(101) face of alpha-cristobalite (SiO2) bearing 4.9 silicon-bonded CH3 groups per square nanometer, reacted F2 (split into CH3F (with CH3 from the slab, with no bond to the surface) and F (on Si)), surface concentration Γ = 0.61 nm⁻²; r2SCAN on r2SCAN+rVV10 geometries (remark: other products may be lower); change in vacuum level on adsorption (after minus before): 0.37 eV
amorphous HfO2 surface at a coverage of 6.7 OH per nm², intact adsorbed pyridine, surface concentration Γ = 0.84 nm⁻²; r2SCAN on r2SCAN+rVV10 geometries (remark: one small patch, and a learned potential made the glass); change in vacuum level on adsorption (after minus before): -0.40 eV
H-terminated Si(100)-(2×1) (one H per dimer atom), adsorbed product of the step Si-H* + AlEt3 → Si-AlEt2* + C2H6, surface concentration Γ = 0.85 nm⁻²; r2SCAN on r2SCAN+rVV10 geometries (remark: the product may have lower forms); change in vacuum level on adsorption (after minus before): -0.28 eV
β-Si3N4(0001) slab terminated by 6.0 NH2 and 6.0 NH per square nanometer of surface, adsorbed product of the step N-H* + Zr(NMe2)4 → N-Zr(NMe2)3* + HNMe2, surface concentration Γ = 0.67 nm⁻²; r2SCAN on r2SCAN+rVV10 geometries (remark: the product may have lower forms); change in vacuum level on adsorption (after minus before): 0.60 eV
amorphous Al2O3 surface at a coverage of 7.2 OH per nm², intact adsorbed SiMe3(OEt), surface concentration Γ = 0.90 nm⁻²; r2SCAN on r2SCAN+rVV10 geometries (remark: one small patch, and a learned potential made the glass; the surface is metastable, as it has a lower form); change in vacuum level on adsorption (after minus before): -0.75 eV
amorphous InGaZnO4 with 6.9 OH per nm², adsorbed product of the step O-SiH3* + H2O → O-SiH2(OH)* + H2 (earlier: SiH3(NiPr2) binds at O-H and loses NiPr2 as HNiPr2), coverage 0.86 per nm²; r2SCAN on r2SCAN+rVV10 geometries (remark: one small patch, and a learned potential made the glass; the surface is metastable, as it has a lower form; the product may have lower forms); change in vacuum level on adsorption (after minus before): 0.19 eV
bare AlN(10-10), intact adsorbed HBr, coverage 1.08 per nm²; r2SCAN on r2SCAN+rVV10 geometries (remark: at best metastable, as a reacted form is lower); change in vacuum level on adsorption (after minus before): -0.62 eV
hydroxylated (-111) face of monoclinic-phase ZrO2 bearing 4.5 bridging OH groups per square nanometer, adsorbed product of the step O-H* + SiCl4 → O-SiCl3* + HCl, surface concentration Γ = 0.75 nm⁻²; r2SCAN on r2SCAN+rVV10 geometries (remark: the product may have lower forms); change in vacuum level on adsorption (after minus before): 0.38 eV
OH/4H-SiC(0001) (1 OH on every top-layer Si), intact adsorbed AlMe2Cl, surface concentration Γ = 1.02 nm⁻²; r2SCAN on r2SCAN+rVV10 geometries (remark: an idealized termination); change in vacuum level on adsorption (after minus before): 0.91 eV
Si0.5Ge0.5(100)-(2×1) with the dangling bond of every dimer atom saturated by one H, reacted Cl2 (split into Cl (on Ge) and Cl (on Si)), surface concentration Γ = 0.82 nm⁻²; r2SCAN on r2SCAN+rVV10 geometries (remark: one random arrangement of the alloy; other products may be lower); change in vacuum level on adsorption (after minus before): 0.45 eV
GaN(10-10) with coadsorbed NH2 and H, one on each first-layer Ga and N atom, respectively, adsorbed product of the step N-H* + HfCl4 → N-HfCl3* + HCl, surface concentration Γ = 1.01 nm⁻²; r2SCAN on r2SCAN+rVV10 geometries (remark: the product may have lower forms); change in vacuum level on adsorption (after minus before): 1.57 eV
hydroxylated (0001) slab of hexagonal La2O3 (OH coverage: 10.0 nm⁻²), reacted EtSH (split into C2H5S (on La) and H (on O)), surface concentration Γ = 0.83 nm⁻²; r2SCAN on r2SCAN+rVV10 geometries (remark: one of several forms of this termination; the surface is metastable, as it has a lower form; other products may be lower); change in vacuum level on adsorption (after minus before): 0.59 eV